{"formula": "H-transfer step from adsorbed CH2C(C)C to the Ru(10-15) surface, CH2C(C)C* → CHC(C)C* + H*", "xc": "harmonic transition-state theory on optB88-vdW//rev-vdW-DF2", "remark": "the same calculation in rev-vdW-DF2 missed its lab check on barriers", "log10 of the forward rate constant in s⁻¹ (200 °C)": 2.2, "log10 of the forward rate constant in s⁻¹ (300 °C)": 4.2, "log10 of the forward rate constant in s⁻¹ (400 °C)": 5.5, "log10 of the backward rate constant in s⁻¹ (300 °C, per site at unit coverages)": 8.6}
{"formula": "the reaction cyclo[CCHCHCHCH]* + O* → cyclo[CCCHCHCH]* + OH* on Mo(110)", "xc": "harmonic transition-state theory on RPBE//rev-vdW-DF2", "log10 of the forward rate constant in s⁻¹ (200 °C, per site at unit coverages)": 1.0, "log10 of the forward rate constant in s⁻¹ (300 °C, per site at unit coverages)": 3.2, "log10 of the forward rate constant in s⁻¹ (400 °C, per site at unit coverages)": 4.6, "log10 of the backward rate constant in s⁻¹ (300 °C, per site at unit coverages)": 8.4}
{"formula": "the reaction SiH2* → SiH* + H* on Si-terminated hexagonal MoSi2(10-11)", "xc": "harmonic transition-state theory on r2SCAN+rVV10//rev-vdW-DF2", "remark": "the same calculation in rev-vdW-DF2 missed its lab check on barriers; no saddle was found on the path", "log10 of the forward rate constant in s⁻¹ (200 °C)": 12.9, "log10 of the forward rate constant in s⁻¹ (300 °C)": 13.0, "log10 of the forward rate constant in s⁻¹ (400 °C)": 13.1, "log10 of the backward rate constant in s⁻¹ (300 °C, per site at unit coverages)": 7.9}
{"formula": "SiF_ads + H_ads → HF_ads + Si_ads on nickel-terminated δ-Ni2Si(100) (lattice constants b < a < c)", "xc": "harmonic transition-state theory on rev-vdW-DF2", "remark": "this method missed its lab check on barriers", "log10 of the forward rate constant in s⁻¹ (200 °C, per site at unit coverages)": -5.5, "log10 of the forward rate constant in s⁻¹ (300 °C, per site at unit coverages)": -2.3, "log10 of the forward rate constant in s⁻¹ (400 °C, per site at unit coverages)": 0.0}
{"formula": "surface reaction AlBr2I* → AlBrI* + Br* on the Al-terminated γ-TiAl(110) surface", "xc": "harmonic transition-state theory on RPBE//rev-vdW-DF2", "log10 of the forward rate constant in s⁻¹ (200 °C)": 11.7, "log10 of the forward rate constant in s⁻¹ (300 °C)": 11.8, "log10 of the forward rate constant in s⁻¹ (400 °C)": 11.9, "log10 of the backward rate constant in s⁻¹ (300 °C, per site at unit coverages)": 11.1, "log10 of the reaction probability per collision from the gas (300 °C)": 0.0}
{"formula": "dissociation of adsorbed cyclo[CH(SiI3)CHCHCHCH] into adsorbed Cp and SiI3 on the Si-terminated C49-TiSi2(021) surface (lattice parameters a < c < b)", "xc": "harmonic transition-state theory on r2SCAN+rVV10//rev-vdW-DF2", "remark": "the same calculation in rev-vdW-DF2 missed its lab check on barriers", "log10 of the forward rate constant in s⁻¹ (200 °C)": 1.0, "log10 of the forward rate constant in s⁻¹ (300 °C)": 3.3, "log10 of the forward rate constant in s⁻¹ (400 °C)": 4.9, "log10 of the reaction probability per collision from the gas (300 °C)": -3.6}
{"formula": "dissociation step Mo(NH2)(CO)3(ad) → Mo(CO)3(ad) + NH2(ad) on β-Mo2N(001) with mixed Mo/N termination", "xc": "harmonic transition-state theory on RPBE//rev-vdW-DF2", "log10 of the forward rate constant in s⁻¹ (200 °C)": 6.4, "log10 of the forward rate constant in s⁻¹ (300 °C)": 7.6, "log10 of the forward rate constant in s⁻¹ (400 °C)": 8.5, "log10 of the backward rate constant in s⁻¹ (300 °C, per site at unit coverages)": 12.7}
{"formula": "CH3C(CH3)NCCHN(a) → CH3C(CH2)NCCHN(a) + H(a) on CoAl(110)-Al/Co", "xc": "harmonic transition-state theory on rev-vdW-DF2", "remark": "this method missed its lab check on barriers", "log10 of the forward rate constant in s⁻¹ (200 °C)": 5.1, "log10 of the forward rate constant in s⁻¹ (300 °C)": 6.5, "log10 of the forward rate constant in s⁻¹ (400 °C)": 7.4, "log10 of the backward rate constant in s⁻¹ (300 °C, per site at unit coverages)": 4.7}
{"formula": "SiBr2I(ads) → SiBrI(ads) + Br(ads) on Si-terminated Mo5Si3(110)", "xc": "harmonic transition-state theory on r2SCAN+rVV10//rev-vdW-DF2", "remark": "the same calculation in rev-vdW-DF2 missed its lab check on barriers; the saddle has no imaginary mode on a rigid slab", "log10 of the forward rate constant in s⁻¹ (200 °C)": 9.8, "log10 of the forward rate constant in s⁻¹ (300 °C)": 10.3, "log10 of the forward rate constant in s⁻¹ (400 °C)": 10.6, "log10 of the backward rate constant in s⁻¹ (300 °C, per site at unit coverages)": 0.5}
{"formula": "the reaction CuH* → Cu* + H* on Cu(111)", "xc": "harmonic transition-state theory on optB88-vdW//rev-vdW-DF2", "remark": "the same calculation in rev-vdW-DF2 missed its lab check on barriers", "log10 of the forward rate constant in s⁻¹ (200 °C)": 12.1, "log10 of the forward rate constant in s⁻¹ (300 °C)": 12.1, "log10 of the forward rate constant in s⁻¹ (400 °C)": 12.1, "log10 of the backward rate constant in s⁻¹ (300 °C, per site at unit coverages)": 10.3}
{"formula": "reaction Ti(C6H6)* → Ti* + C6H6* on Si-terminated TiSi(210) (axes b < c < a)", "xc": "harmonic transition-state theory on RPBE//rev-vdW-DF2", "remark": "no saddle was found on the path", "log10 of the forward rate constant in s⁻¹ (200 °C)": -1.8, "log10 of the forward rate constant in s⁻¹ (300 °C)": 1.2, "log10 of the forward rate constant in s⁻¹ (400 °C)": 3.3, "log10 of the backward rate constant in s⁻¹ (300 °C, per site at unit coverages)": 13.0}
{"formula": "H-transfer step from adsorbed C2H2 to the Rh(211) surface, C2H2* → CHC* + H*", "xc": "harmonic transition-state theory on rev-vdW-DF2", "remark": "this method missed its lab check on barriers", "log10 of the forward rate constant in s⁻¹ (200 °C)": 12.4, "log10 of the forward rate constant in s⁻¹ (300 °C)": 12.5, "log10 of the forward rate constant in s⁻¹ (400 °C)": 12.7, "log10 of the backward rate constant in s⁻¹ (300 °C, per site at unit coverages)": 7.5, "log10 of the reaction probability per collision from the gas (300 °C)": 0.0}
{"formula": "the reaction CCO* → C2* + O* on Ni(111)", "xc": "harmonic transition-state theory on rev-vdW-DF2", "remark": "this method missed its lab check on barriers", "log10 of the forward rate constant in s⁻¹ (200 °C)": -11.8, "log10 of the forward rate constant in s⁻¹ (300 °C)": -7.7, "log10 of the forward rate constant in s⁻¹ (400 °C)": -4.8, "log10 of the backward rate constant in s⁻¹ (300 °C, per site at unit coverages)": -2.1}
{"formula": "reaction Ir(EtCp)(cod)* + H* → Ir(cod)* + EtCpH* on Si-terminated IrSi(011) (axes b < a < c)", "case": "EtCpH: 1-ethylcyclopentadiene, cod: 1,5-cyclooctadiene", "xc": "harmonic transition-state theory on r2SCAN+rVV10//rev-vdW-DF2", "remark": "the same calculation in rev-vdW-DF2 missed its lab check on barriers; the path may rise further; the barrier may be far too high, as the path may not begin at the reactant's lowest pose; only an estimate, as no saddle converged", "log10 of the forward rate constant in s⁻¹ (200 °C, per site at unit coverages)": -8.9, "log10 of the forward rate constant in s⁻¹ (300 °C, per site at unit coverages)": -5.2, "log10 of the forward rate constant in s⁻¹ (400 °C, per site at unit coverages)": -2.6, "log10 of the backward rate constant in s⁻¹ (300 °C, per site at unit coverages)": -27.0}
{"formula": "the reaction Ni(iPr-dad)* → Ni(CH3CH(CH3)NCHCHNC(CH3)CH3)* + H* on Ni/Si-terminated NiSi(111)", "case": "iPr-dad: 1,4-diisopropyl-1,4-diazabutadiene", "xc": "harmonic transition-state theory on optB88-vdW//rev-vdW-DF2", "remark": "the same calculation in rev-vdW-DF2 missed its lab check on barriers; the barrier may be far too high, as the path may not begin at the reactant's lowest pose", "log10 of the forward rate constant in s⁻¹ (200 °C)": 4.3, "log10 of the forward rate constant in s⁻¹ (300 °C)": 5.8, "log10 of the forward rate constant in s⁻¹ (400 °C)": 6.8, "log10 of the backward rate constant in s⁻¹ (300 °C, per site at unit coverages)": 5.3}
{"formula": "AlHI(a) → AlI(a) + H(a) on Al3Sc(111)-Al/Sc", "xc": "harmonic transition-state theory on optB88-vdW//rev-vdW-DF2", "remark": "the same calculation in rev-vdW-DF2 missed its lab check on barriers; no saddle, as the path falls straight to the products", "log10 of the forward rate constant in s⁻¹ (200 °C)": 8.8, "log10 of the forward rate constant in s⁻¹ (300 °C)": 9.6, "log10 of the forward rate constant in s⁻¹ (400 °C)": 10.1, "log10 of the backward rate constant in s⁻¹ (300 °C, per site at unit coverages)": 8.5}
{"formula": "the reaction W((CH3)3CN)(N(CH3)2)* → W((CH3)3CN)* + N(CH3)2* on Si-terminated tetragonal WSi2(112)", "xc": "harmonic transition-state theory on RPBE//rev-vdW-DF2", "log10 of the forward rate constant in s⁻¹ (200 °C)": 10.8, "log10 of the forward rate constant in s⁻¹ (300 °C)": 11.2, "log10 of the forward rate constant in s⁻¹ (400 °C)": 11.6, "log10 of the backward rate constant in s⁻¹ (300 °C, per site at unit coverages)": 4.9}
{"formula": "the reaction CH3CH2CH2* → CH3CHCH2* + H* on Ru/Si-terminated CsCl-type RuSi(110)", "xc": "harmonic transition-state theory on RPBE//rev-vdW-DF2", "log10 of the forward rate constant in s⁻¹ (200 °C)": 5.3, "log10 of the forward rate constant in s⁻¹ (300 °C)": 6.7, "log10 of the forward rate constant in s⁻¹ (400 °C)": 7.7, "log10 of the backward rate constant in s⁻¹ (300 °C, per site at unit coverages)": 6.1}
{"formula": "the reaction CH2CCHC* → CH2C* + CHC* on Ir(111)", "xc": "harmonic transition-state theory on r2SCAN+rVV10//rev-vdW-DF2", "remark": "the same calculation in rev-vdW-DF2 missed its lab check on barriers", "log10 of the forward rate constant in s⁻¹ (200 °C)": -1.5, "log10 of the forward rate constant in s⁻¹ (300 °C)": 1.2, "log10 of the forward rate constant in s⁻¹ (400 °C)": 3.1, "log10 of the backward rate constant in s⁻¹ (300 °C, per site at unit coverages)": 1.6}
{"formula": "the reaction SiH3* → SiH2* + H* on Co/Si-terminated CoSi2(110)", "xc": "harmonic transition-state theory on optB88-vdW//rev-vdW-DF2", "remark": "the same calculation in rev-vdW-DF2 missed its lab check on barriers", "log10 of the forward rate constant in s⁻¹ (200 °C)": 11.6, "log10 of the forward rate constant in s⁻¹ (300 °C)": 11.9, "log10 of the forward rate constant in s⁻¹ (400 °C)": 12.2, "log10 of the backward rate constant in s⁻¹ (300 °C, per site at unit coverages)": 13.0}
{"formula": "CH4(ads) → CH3(ads) + H(ads) on Al-terminated RuAl(100)", "xc": "harmonic transition-state theory on r2SCAN+rVV10//rev-vdW-DF2", "remark": "the same calculation in rev-vdW-DF2 missed its lab check on barriers", "log10 of the forward rate constant in s⁻¹ (200 °C)": -4.5, "log10 of the forward rate constant in s⁻¹ (300 °C)": -1.9, "log10 of the forward rate constant in s⁻¹ (400 °C)": -0.1, "log10 of the backward rate constant in s⁻¹ (300 °C, per site at unit coverages)": 1.5, "log10 of the reaction probability per collision from the gas (300 °C)": -13.3}
{"formula": "the reaction cyclo[C(CH2CH3)CH2CH2CHCH]* → EtCpH* + H* on Si-terminated NiSi2(111)", "case": "EtCpH: 1-ethylcyclopentadiene", "xc": "harmonic transition-state theory on optB88-vdW//rev-vdW-DF2", "remark": "the same calculation in rev-vdW-DF2 missed its lab check on barriers; the barrier may be too low, as DFT didn't follow the whole path", "log10 of the forward rate constant in s⁻¹ (200 °C)": 1.4, "log10 of the forward rate constant in s⁻¹ (300 °C)": 3.4, "log10 of the forward rate constant in s⁻¹ (400 °C)": 4.8, "log10 of the backward rate constant in s⁻¹ (300 °C, per site at unit coverages)": 5.4}
{"formula": "Ta(NH)Br(ads) → TaNBr(ads) + H(ads) on ε-TaN(10-11) (N termination)", "xc": "harmonic transition-state theory on RPBE//rev-vdW-DF2", "log10 of the forward rate constant in s⁻¹ (200 °C)": 4.1, "log10 of the forward rate constant in s⁻¹ (300 °C)": 5.6, "log10 of the forward rate constant in s⁻¹ (400 °C)": 6.7, "log10 of the backward rate constant in s⁻¹ (300 °C, per site at unit coverages)": 0.6}
{"formula": "the reaction Ti(NH2)Br3* → Ti(NH2)Br2* + Br* on N/Ti-terminated TiN(100)", "xc": "harmonic transition-state theory on rev-vdW-DF2", "remark": "this method missed its lab check on barriers", "log10 of the forward rate constant in s⁻¹ (200 °C)": 3.3, "log10 of the forward rate constant in s⁻¹ (300 °C)": 5.0, "log10 of the forward rate constant in s⁻¹ (400 °C)": 6.2, "log10 of the backward rate constant in s⁻¹ (300 °C, per site at unit coverages)": 11.4}
{"formula": "reaction AlH(CH3CH(CH3)O)* → Al(CH3CH(CH3)O)* + H* on Al-terminated Al3Ti(110)", "xc": "harmonic transition-state theory on r2SCAN+rVV10//rev-vdW-DF2", "remark": "the same calculation in rev-vdW-DF2 missed its lab check on barriers", "log10 of the forward rate constant in s⁻¹ (200 °C)": 4.6, "log10 of the forward rate constant in s⁻¹ (300 °C)": 6.2, "log10 of the forward rate constant in s⁻¹ (400 °C)": 7.3, "log10 of the backward rate constant in s⁻¹ (300 °C, per site at unit coverages)": 10.4}
{"formula": "NbCl3(ads) → NbCl2(ads) + Cl(ads) on Si-terminated NbSi2(10-12)", "xc": "harmonic transition-state theory on r2SCAN+rVV10//rev-vdW-DF2", "remark": "the same calculation in rev-vdW-DF2 missed its lab check on barriers; the surface itself rearranges", "log10 of the forward rate constant in s⁻¹ (200 °C)": 7.4, "log10 of the forward rate constant in s⁻¹ (300 °C)": 8.4, "log10 of the forward rate constant in s⁻¹ (400 °C)": 9.0, "log10 of the backward rate constant in s⁻¹ (300 °C, per site at unit coverages)": 9.3}
{"formula": "NO* dissociation to N* and O* on the Al-terminated θ-CuAl2(001) surface", "xc": "harmonic transition-state theory on rev-vdW-DF2", "remark": "this method missed its lab check on barriers; the saddle has no imaginary mode on a rigid slab; the surface itself rearranges", "log10 of the forward rate constant in s⁻¹ (200 °C)": 11.6, "log10 of the forward rate constant in s⁻¹ (300 °C)": 11.8, "log10 of the forward rate constant in s⁻¹ (400 °C)": 12.0, "log10 of the backward rate constant in s⁻¹ (300 °C, per site at unit coverages)": -19.7}
{"formula": "elementary step CHCHC* → CHC* + CH* on CoSi(100) with mixed Co/Si termination", "xc": "harmonic transition-state theory on r2SCAN+rVV10//rev-vdW-DF2", "remark": "the same calculation in rev-vdW-DF2 missed its lab check on barriers; the slab's lower magnetic state isn't used", "log10 of the forward rate constant in s⁻¹ (200 °C)": -5.5, "log10 of the forward rate constant in s⁻¹ (300 °C)": -2.2, "log10 of the forward rate constant in s⁻¹ (400 °C)": 0.2, "log10 of the backward rate constant in s⁻¹ (300 °C, per site at unit coverages)": 3.1}
{"formula": "reaction SiCH3* → CH3* + Si* on Si-terminated MnP-type RhSi(011) (axes b < a < c)", "xc": "harmonic transition-state theory on r2SCAN+rVV10//rev-vdW-DF2", "remark": "the same calculation in rev-vdW-DF2 missed its lab check on barriers", "log10 of the forward rate constant in s⁻¹ (200 °C)": 1.2, "log10 of the forward rate constant in s⁻¹ (300 °C)": 3.1, "log10 of the forward rate constant in s⁻¹ (400 °C)": 4.5, "log10 of the backward rate constant in s⁻¹ (300 °C, per site at unit coverages)": 1.5}
{"formula": "dissociation of adsorbed Al(CH3CH(CH2)CH3)Cl2 into adsorbed Al(CH3CH(CH2)CH3)Cl and Cl on Al/Ni-terminated NiAl(110)", "xc": "harmonic transition-state theory on optB88-vdW//rev-vdW-DF2", "remark": "the same calculation in rev-vdW-DF2 missed its lab check on barriers", "log10 of the forward rate constant in s⁻¹ (200 °C)": 7.6, "log10 of the forward rate constant in s⁻¹ (300 °C)": 8.6, "log10 of the forward rate constant in s⁻¹ (400 °C)": 9.3, "log10 of the backward rate constant in s⁻¹ (300 °C, per site at unit coverages)": 11.9, "log10 of the reaction probability per collision from the gas (300 °C)": 0.0}
{"formula": "Al(N(CH3)2)2* + TaCl5* → Al(N(CH3)2)2Cl* + TaCl4* on the Al-terminated Al3Ta(110) surface", "xc": "harmonic transition-state theory on r2SCAN+rVV10//rev-vdW-DF2", "remark": "the same calculation in rev-vdW-DF2 missed its lab check on barriers; a lower minimum lies just before the saddle", "log10 of the forward rate constant in s⁻¹ (200 °C, per site at unit coverages)": 11.1, "log10 of the forward rate constant in s⁻¹ (300 °C, per site at unit coverages)": 11.2, "log10 of the forward rate constant in s⁻¹ (400 °C, per site at unit coverages)": 11.3}